Simulation summary

LaPd intermetallic (Cmcm)
functional: r²SCAN
reflectance (450 nm): 39 %
reflectance (550 nm): 49 %
reflectance (633 nm): 51 %
reflectance (650 nm): 51 %